Computed values

crystal; space group; case; method; remark; result
hafnon (hafnium silicate); -; Y incorporated on the Hf sublattice (Y(Hf)), charge -1, atom: Si with 4 O at 1.61 to 1.63 Å, 3.0 Å from the defect; HSE06 ΔSCF on r2SCAN geometries; "such values missed their lab check; the frozen core may make Si's shifts 10 to 20% too large"; core-level Si 2p binding-energy shift (relative to the perfect crystal) -0.48 eV
m-Hf₀.₅Zr₀.₅O₂ (010) slab in vacuum (P21/c, 6 cation layers); -; 1 HCl adsorbed on each side of the slab per 27 Å² cell, alternating Hf and Zr cation planes; r2SCAN+rVV10; "not checked against measurements; sensitive to the arrangement of H"; "mean bond length of Cl bound to 2 cations (at the face with the higher vacuum level) 2.59 Å; mean Bader charge of Cl bound to 2 cations (at the face with the higher vacuum level) -0.66 e; mean bond length of O bound to 2 cations (at the face with the higher vacuum level) 2.01 Å; mean Bader charge of O bound to 2 cations (at the face with the higher vacuum level) -1.23 e; mean bond length of O bound to 3 cations (at the face with the higher vacuum level) 2.12 Å; mean Bader charge of O bound to 3 cations (at the face with the higher vacuum level) -1.31 e"
copper dialuminide (CuAl₂); I4/mcm; freestanding 3.11-nm-thick (110)-oriented thin film, 29-layer slab, Al-terminated on both sides, outermost Al–Al interlayer spacing 1.35 Å before relaxation; DFT-r2SCAN; this method missed its lab check on elements' work functions; work function 4.50 eV
Gd-substituted wurtzite Ga₀.₇₅Sc₀.₂₅N (12.5% cation-site substitution); -; σ = 0, single SQS configuration, Ga₃₀Sc₁₂Gd₆N₄₈; HSE06 on r2SCAN+rVV10 geometries; "this method missed its lab check; 4f levels left out"; calculated band gap (counting any defect levels) 3.4 eV
the aqueous cleavage of the Ge-H bond of GeH2(GeH3)-H (a cluster model of germanium) by OH⁻; -; 3 further explicit waters, etchant at 1 mol/L, direct path with no adduct; ωB97M-V/C-PCM//B3LYP-D4; "this method missed its lab check; rough, as its top isn't a saddle; ωB97M-V's barriers for Ge and SiGe are far above those from measured etch rates"; "Gibbs energy barrier at 25 °C (largest rise from the reactants or any minimum reached first) 121.9 kJ/mol; log10 of the Eyring rate per bond in s⁻¹ (25 °C, 1 mol/L of etchant) -8.6"
a-InGaZnO₄ model prepared by cooling at 270 K/ps; -; O atom (bonded to 1 In, 1 Ga and 2 Zn at 1.94 to 2.25 Å), defect-free, melt-quenched sample 2; DFT-r2SCAN; "such values missed their lab check; a learned potential made the glass"; "quadrupole coupling C_Q of ¹⁷O 3.12 MHz; field-gradient asymmetry η 0.68"
hydroxyl-terminated α-Al₂O₃(0001) at a bridging OH coverage of 15.3 nm⁻²; -; "C atom (in C2H7OSi; bonded to 3 H and Si; one of 2 alike) of the adsorbed product of the step O-SiMe2(NMe2)* + H2O → O-SiMe2(OH)* + HNMe2 (earlier: SiMe2(NMe2)2 binds at O-H and loses NMe2 as HNMe2), 0.73 nm⁻² coverage"; r2SCAN on r2SCAN+rVV10 geometries; the product may have lower forms; "Bader charge of C (ground state) -0.73 e; Bader charge of C (with the core hole, counting its charge) -1.39 e; adsorbate's gain of Bader electrons with the core hole (which overstates the charge transfer) 0.11; range of the initial-state C 1s shifts over the like atoms (highest less lowest) 0.06 eV"
the gas-phase dissociative ionization e⁻ + HCOF → CHF + O⁺ + 2 e⁻; -; -; CCSD(T)//ωB97X-D3(BJ); not checked against measurements; thermochemical threshold energy at 0 K 21.41 eV
HCOOH* → HCOO* + H* on Cp-precovered Rh(111) (1.9 Cp/nm²); -; cell cross-section 1.57 nm^2; harmonic transition-state theory on RPBE//rev-vdW-DF2; an adsorbed state may be short-lived; "log10 of the forward rate constant in s⁻¹ (200 °C) 11.6; log10 of the forward rate constant in s⁻¹ (300 °C) 11.9; log10 of the forward rate constant in s⁻¹ (400 °C) 12.1"
L10 PtCd; -; -; DFT-PBEsol; not checked against measurements; "ballistic conductance per area (across the (001) plane) 0.800 ×10¹⁵ S/m²; ballistic conductance per area (across the (100) plane) 0.678 ×10¹⁵ S/m²; ballistic conductance per area (across the (110) plane) 0.621 ×10¹⁵ S/m²; ballistic conductance per area (across the (101) plane) 0.691 ×10¹⁵ S/m²; ballistic conductance per area (across the (111) plane) 0.664 ×10¹⁵ S/m²; ballistic conductance per area (mean over all planes) 0.690 ×10¹⁵ S/m²"
Ru atom occupying an Mo site in amorphous Mo₂C; -; sample mean, one value per site; RPBE on r2SCAN geometries; "not checked against measurements; a learned potential made the glass; sites were chosen for an easy hop of the host's atom"; barrier to hop into a neighbouring Mo vacancy 0.83 eV
the Si adatom on Rh/Si-terminated MnP-type RhSi(010); -; ideal cut; r2SCAN + transition-state theory with r2SCAN vibrations; this method missed its lab check on pure metals' adatoms; "log10 of the defect's own diffusion coefficient in cm²/s at 300 °C (across [100]) -12.1; log10 of the surface mass-transport diffusivity δD in cm³/s at 100 °C (across [100], stoichiometric crystal) -29.9; log10 of the surface mass-transport diffusivity δD in cm³/s at 300 °C (across [100], stoichiometric crystal) -22.8; log10 of the surface mass-transport diffusivity δD in cm³/s at 400 °C (across [100], stoichiometric crystal) -20.8"